Computed values

Task: estimate the LDA result for WHgZnO4 (Cc).
Answer: electron effective mass 0.46 m₀

Task: estimate the HSE06 result for Ta3ZrC4 (P-6m2) (remark: doubtful: it includes the strain energy of another functional's geometry).
Answer: formation energy from the elements -0.67 eV/atom

Q: What does HSE06 give for AlIn4Sb5 (I-4m2)?
A: The calculated VBM–CBM gap is 0.63 eV.

Task: estimate the r²SCAN result for PbHgZn2S4 (R3m) (on the lattice of CdHgZn2S4).
Answer: minimum optical phonon frequency ω_min at the Γ point (imaginary modes negative) -35.81 cm-1

Task: estimate the PBEsol result for AuCuY2 (Fm-3m).
Answer: electron-phonon resistivity at 300 K 28.5 micro-ohm cm

Q: What does HSE06 give for AuLa2LiO2Se2 (P-4m2)?
A: The calculated VBM–CBM gap is 2.16 eV.

Task: estimate the HSE06 result for ramsdellite-type TiO2 (at 20 GPa).
Answer: calculated density 5.116 g cm⁻³, mean NN distance 1.920 Å, shortest bond length from Ti to its first coordination sphere 1.912 Å, longest Ti bond length in the first coordination shell 2.048 Å and volume strain εV -23.91 %
Experimentally, TiO2 (TiO2-R (ramsdellite), Pnma) at ambient pressure has a density of 3.87 g/cm³.

Q: What does SevenNet-l3i5 (machine-learned potential) give for LaSrF5 (C2/c)?
A: The V/N is 15.6 Å^3/atom.

Task: estimate the PBEsol result for Cd6TeSe5 (P31m).
Answer: bulk elastic modulus 50 GPa

Task: estimate the rMS-RPBEl result for NaICl2 (C2/c) (remark: doubtful).
Answer: harmonic mean of the directional hole effective masses 2.119 m₀

Task: estimate the N12-SX result for MoCs2OBr5 (I4mm) (+3% biaxial strain in the (001) plane, other dimensions held).
Answer: maximum local spin moment 0.869 μB

Q: What does MACE-MPA-0 (machine-learned potential) give for CaSb2SnO6 (R3)?
A: The G_Hill is 18.95 GPa, the Young's modulus (Voigt–Reuss–Hill average) is 49.43 GPa, the elastic stiffness coefficient c11 is 103.8 GPa, the elastic stiffness coefficient c12 is 54.43 GPa, the elastic stiffness coefficient c13 is 11.40 GPa and the elastic stiffness coefficient c33 is 54.63 GPa.